According to r2SCAN meta-GGA, Co2Ni3 (Fdd2) has an electrons per atom (filled shells, Co 3d) of 7.7, a band centre from the Fermi level (filled shells, Co 3d) of -3.06 eV, an electrons per atom (filled shells, Ni 3d) of 8.8 and a band centre from the Fermi level (filled shells, Ni 3d) of -2.46 eV.

According to r2SCAN meta-GGA, Y6Fe2Bi (Immm, No. 71) has a states at the Fermi level per eV per atom of its element (Y 4d) of 0.61, a states at the Fermi level per eV per atom of its element (Fe 3d) of 0.51, a states at the Fermi level per eV per atom of its element (Bi 6s) of 0.022 and a states at the Fermi level per eV per atom of its element (Bi 6p) of 0.10.

At the r2SCAN+rVV10 level, Cs2Tl12O7 (P-3, No. 147) shows a formation energy of -0.81 eV per atom.

At the r2SCAN meta-GGA level, Mg3Co2Al7 (C2/c, No. 15) shows a resistivity times mean free path along worst axis of 30.7 ×10⁻¹⁶ Ω m².